Simulation summary

| Formula | Space group | Theory | Remark | Calculated band gap [eV] |
|---|---|---|---|---|
| tetragonal IrLu<sub>2</sub>O<sub>6</sub> | #136 | DFT-HSE06 | - | 1.66 |
| cubic In<sub>26</sub>MoP<sub>27</sub> | #216 | DFT-HSE06 | - | 0.70 |
| monoclinic F<sub>14</sub>K<sub>2</sub>Mg<sub>4</sub>Ti | #12 | DFT-r2SCAN | - | 4.77 |
| AgZn6Al17O32 | P-42m | G0W0 with spin-orbit coupling | - | 5.14 |
| triclinic KHC<sub>2</sub>O | #1 | DFT-HSE06 | - | 0.38 |
| monoclinic Ag<sub>23</sub>As<sub>7</sub>BS<sub>32</sub>Sb | #8 | r²SCANh | - | 1.66 |
| monoclinic AlBa<sub>3</sub>N<sub>3</sub> | #14 | DFT-HSE06 | - | 2.12 |
| SrLa2SnF4 | R-3m | DFT-r2SCAN | without spin-orbit coupling | 0.00 |